DFT results

Q: What does DFT-PBEsol give for a (110)-oriented film of iron platinum (about 8 Å thick)?
A: The density of states within about 0.2 eV of the Fermi level is 1.116 states/eV per atom, the spin polarisation near the Fermi level is -51.28 % and the largest spin moment on one atom is 3.081 μB.

Q: What does DFT-PBEsol give for the (0001) facet of intermetallic ScCd3 (P6_3/mmc) (7.2 Å film) (remark: doubtful)?
A: The work function is 4.05 eV.